First-principles data

With r2SCAN+rVV10, we obtain for YRbTe2 in P6_3/mmc a valence-band separation E_v1 − E_v2 of 0.00 eV.

With DFT-r2SCAN, we obtain for Sr2MgB2O6 in R-3m a valence-band separation E_v1 − E_v2 of 0.22 eV.

With r2SCAN+rVV10, we obtain for Cs2AgBiI6 in Fm-3m a valence-band separation E_v1 − E_v2 of 0.38 eV.

Calculations on AuTm3O6 in P-1 with DFT-r2SCAN yield a valence-band separation E_v1 − E_v2 of 0.28 eV.

With r2SCAN+rVV10, we obtain for Ho2NdK3S6 in C2/m a valence-band separation E_v1 − E_v2 of 0.00 eV.

Calculations on Tc2HgPbO8 in R-3m with DFT-r2SCAN yield a valence-band separation E_v1 − E_v2 of 1.82 eV.

Calculations on Cs3AgP2O8 in C2/m with DFT-r2SCAN yield a valence-band separation E_v1 − E_v2 of 0.00 eV.

With r2SCAN+rVV10, we obtain for C34H22S4 in C2/m a valence-band separation E_v1 − E_v2 of 0.58 eV.